DFT results

## Bi3S4Cl in C2/m
r2SCAN+rVV10 results
average QTAIM atomic volume of Bi: 21.7 Å³
average QTAIM atomic volume of S: 25.6 Å³
average QTAIM atomic volume of Cl: 28.7 Å³

## As<sub>4</sub>Se<sub>7</sub>Sn in P-3m1
r2SCAN+rVV10 results
average QTAIM atomic volume of Sn: 21.4 Å³
average QTAIM atomic volume of As: 17.9 Å³
average QTAIM atomic volume of Se: 27.2 Å³

## Pt<sub>2</sub>Bi<sub>3</sub>Sb (platinum bismuth antimonide) in P2<sub>1</sub>
r2SCAN+rVV10 results
average QTAIM atomic volume of Pt: 23.7 Å³
average QTAIM atomic volume of Bi: 25.6 Å³
average QTAIM atomic volume of Sb: 24.2 Å³

## Ra2La4CuPtO10 in Cmmm
r2SCAN+U results
average QTAIM atomic volume of Ra: 26.1 Å³
average QTAIM atomic volume of La: 17.4 Å³
average QTAIM atomic volume of Cu: 12.1 Å³
average QTAIM atomic volume of Pt: 18.8 Å³
average QTAIM atomic volume of O: 13.2 Å³

## As<sub>2</sub>Cu<sub>2</sub>O<sub>4</sub>Te<sub>2</sub>Y in C2/m
r2SCAN meta-GGA results
average QTAIM atomic volume of Y: 12.4 Å³
average QTAIM atomic volume of Cu: 14.2 Å³
average QTAIM atomic volume of As: 17.4 Å³
average QTAIM atomic volume of O: 14.2 Å³
average QTAIM atomic volume of Te: 32.5 Å³

## Rb2Ag2SiS4 in C2/c
r2SCAN+rVV10 results
average QTAIM atomic volume of Rb: 27.3 Å³
average QTAIM atomic volume of Ag: 22.9 Å³
average QTAIM atomic volume of Si: 5.8 Å³
average QTAIM atomic volume of S: 30.4 Å³

## LiGd<sub>2</sub>RhO<sub>6</sub> (lithium gadolinium rhodium oxide) in P2<sub>1</sub>/c
r2SCAN meta-GGA results
average QTAIM atomic volume of Li: 2.8 Å³
average QTAIM atomic volume of Gd: 13.9 Å³
average QTAIM atomic volume of Rh: 9.8 Å³
average QTAIM atomic volume of O: 12.3 Å³

## C8H16Cl2O4Pu in P-1
r2SCAN+rVV10 results
average QTAIM atomic volume of Pu: 14.8 Å³
average QTAIM atomic volume of H: 6.7 Å³
average QTAIM atomic volume of C: 8.4 Å³
average QTAIM atomic volume of O: 14.1 Å³
average QTAIM atomic volume of Cl: 32.1 Å³